DFT results

1. BaCa2Ti2H14 (I4/mmm): r2SCAN mean Bader basin volume V_Bader of Ba 24.9 Å³, mean Bader basin volume V_Bader of Ca 12.8 Å³, mean Bader basin volume V_Bader of Ti 8.5 Å³, mean Bader basin volume V_Bader of H 8.3 Å³
2. Co5AuS8 (F-43m): r2SCAN imaginary part of the interband dielectric function at 3 eV 10, imaginary part of the interband dielectric function at 5 eV 4.9
3. GdOAt (P4/nmm): r2SCAN+rVV10 electron occupation of the 5d subshell per gadolinium atom 1.3, occupied Gd 5d band center relative to the valence band maximum -3.31 eV, electron occupation of the 4f subshell per gadolinium atom 7.1, occupied Gd 4f band center relative to the valence band maximum -3.98 eV, electron occupation of the 2p subshell per oxygen atom 4.8, occupied O 2p band center relative to the valence band maximum -3.37 eV
4. Sn2AsTe (R-3m): r2SCAN+rVV10 Drude plasma energy ħΩ_p 6.41 eV, square root of the mean-square Fermi velocity 8.55 ×10⁵ m/s, bulk resistivity × electron mean free path 11.2 ×10⁻¹⁶ Ω m², lowest Drude plasma frequency 5.87 eV, maximum plasma energy ħω_p 6.67 eV, electrical resistivity times electron mean free path (ρ·λ) for transport along the best axis 10.4 ×10⁻¹⁶ Ω m²
5. C30H22Cl4CuN8O4 (P-1): r2SCAN+rVV10 shifted to the HSE06 gap n(589 nm) at 36° from the a axis 1.65, principal refractive index at 589 nm (axis inclined 24° to c) 1.90, n(589 nm) at 60° from the a axis 2.39
6. Bi4As3Te (Pm): r2SCAN+rVV10 PDOS(E_F) of bismuth 6s orbitals per eV per atom of Bi 0.013, PDOS(E_F) of bismuth 6p orbitals per eV per atom of Bi 0.54, PDOS(E_F) of arsenic 4s orbitals per eV per atom of As 0.074, PDOS(E_F) of arsenic 4p orbitals per eV per atom of As 0.11, PDOS(E_F) of tellurium 5s orbitals per eV per atom of Te 0.061, PDOS(E_F) of tellurium 5p orbitals per eV per atom of Te 0.19
7. Y2MnHfO6 (P21/c): r2SCAN+U V_zz at the Hf nucleus -9.65 ×10²¹ V/m², asymmetry parameter of the electric field gradient at Hf 0.77, magnitude of the Hf quadrupole coupling constant 786 MHz, highest Hf NQR frequency 158 MHz
8. ScRhCuSi2 (I-4m2): r2SCAN maximum ρλ over the transport axes 14.0 ×10⁻¹⁶ Ω m²
9. Ba5Sr (Cmmm): r2SCAN μ_Sr -0.04 μ_B
10. CaYCu2Si4 (Amm2): r2SCAN formation enthalpy -0.5 eV/atom
11. KCaSbI6 (P312): r2SCAN with spin–orbit coupling spin-orbit-induced spin splitting in the valence band 130 meV, spin-splitting energy ΔE (CB) 230 meV
12. Ba2Ga3Sn (Fmmm): r2SCAN Fermi-level density of states 0.29 per eV per atom
13. FeTi(PO4)2 (P1): r2SCAN+U shear modulus G 43.7 GPa, Young's modulus of elasticity 118 GPa, Poisson ratio 0.35, D_calc 3.32 g/cm^3, bulk modulus −V(∂P/∂V) 131 GPa, A^U 0.75
14. Ti5Os2 (R-3m): r2SCAN unscreened free-electron (Drude) plasma energy 3.47 eV, smallest eigenvalue of the unscreened plasma frequency tensor 3.03 eV, lowest plasmon excitation energy 11.53 eV, α_s (opaque sample) 45 %, light transmittance τ_v of a 10 nm layer 14 %, width of the hyperbolic frequency range 0.00 eV
15. Sc4CuS2 (Cmcm): r2SCAN shortest Sc–S distance 2.54 angstrom, shortest Sc–Cu distance 2.68 angstrom
16. ScZrAgIn (F-43m): r2SCAN mean Bader basin volume V_Bader of Sc 12.6 Å³, mean Bader basin volume V_Bader of Zr 18.4 Å³, mean Bader basin volume V_Bader of Ag 25.1 Å³, mean Bader basin volume V_Bader of In 29.1 Å³
17. ZrNiZn5 (P4/mmm): r2SCAN PDOS(E_F) of zirconium 4d orbitals per eV per atom of Zr 1.07, PDOS(E_F) of nickel 3d orbitals per eV per atom of Ni 0.37, PDOS(E_F) of zinc 3d orbitals per eV per atom of Zn 0.009
18. HfTiNi (Cmcm): r2SCAN 400–700 nm absorption cross section per volume of a sphere in water in the small-particle limit 15 μm²/μm³, 700–1350 nm absorption cross section per volume of a sphere in water in the small-particle limit 4.0 μm²/μm³
19. BiMoO4F (C2/m): r2SCAN bulk elastic modulus 46 GPa
20. CePaSi2O8 (I-4m2): r2SCAN energy above the convex hull 35 meV atom⁻¹, cohesive energy (E_coh) 6.99 eV/atom, D_calc 5.96 g/cm^3, formation energy per atom including spin-orbit coupling -3.468 eV/atom
21. Ag3GaAl2 (P21/m): r2SCAN dip position in the reflection spectrum 660 nm, reflectance R(λ_dip) 70 %
22. Rb2KZrOF5 (I4mm): r2SCAN shifted to the HSE06 gap energy at which direct absorption first reaches 1 per micrometre 6.51 eV, calculated optical absorption onset relative to E_g 0.19 eV, energy at which direct absorption first reaches 10 per micrometre 7.69 eV, direct-transition absorption coefficient α(589 nm) 0.00 per μm, ideal PCE at 0.5 μm absorber thickness (direct transitions only) 0.0 %
23. Y2Ir4ZnSn3 (P-4m2): r2SCAN 400–700 nm absorption cross section per volume of a sphere in water in the small-particle limit 17 μm²/μm³, 700–1350 nm absorption cross section per volume of a sphere in water in the small-particle limit 6.2 μm²/μm³
24. UPdSn (P63/mmc): r2SCAN PDOS(E_F) of uranium 6d orbitals per eV per atom of U 0.20, PDOS(E_F) of uranium 5f orbitals per eV per atom of U 0.78, PDOS(E_F) of palladium 4d orbitals per eV per atom of Pd 0.15, PDOS(E_F) of tin 5s orbitals per eV per atom of Sn 0.017, PDOS(E_F) of tin 5p orbitals per eV per atom of Sn 0.17
25. Y2Si (P-62m): r2SCAN average volume per atom 25 A^3/atom
26. CaZn3Al2 (P6/mmm): r2SCAN Drude plasma energy ħΩ_p 5.51 eV, square root of the mean-square Fermi velocity 8.36 ×10⁵ m/s, bulk resistivity × electron mean free path 14.4 ×10⁻¹⁶ Ω m², lowest Drude plasma frequency 5.30 eV, maximum plasma energy ħω_p 5.90 eV, electrical resistivity times electron mean free path (ρ·λ) for transport along the best axis 13.3 ×10⁻¹⁶ Ω m²
27. BaAg2SiTe2S2 (C2): r2SCAN+rVV10 B/G 2.94, speed of sound (longitudinal) 3.22 km/s, transverse acoustic velocity 1.56 km/s, average sound speed v_avg 1.75 km/s, θ_Debye 174 K, theoretical minimum κ_L 0.39 W m⁻¹ K⁻¹
28. MnFeCo2 (P4/mmm): r2SCAN magnetization 2.30 T, degree of spin polarisation at the Fermi energy 46 %
29. CuMg2IrO6 (P1): r2SCAN calculated band-gap energy 0.4 eV
30. CrCoP2 (P21/m): r2SCAN elastic constant C11 278 GPa, elastic constant C12 77.2 GPa, elastic constant C13 84.4 GPa, elastic constant C22 209 GPa, elastic constant C23 66.1 GPa, elastic constant C33 205 GPa
31. Rb2CeY2S6 (C2/m): r2SCAN+rVV10 average volume per atom 30 A^3/atom
32. (H3O)2ZrF6 (C2/c): r2SCAN+rVV10 mean Bader basin volume V_Bader of Zr 9.2 Å³, mean Bader basin volume V_Bader of O 17.0 Å³, mean Bader basin volume V_Bader of H 1.2 Å³, mean Bader basin volume V_Bader of F 14.1 Å³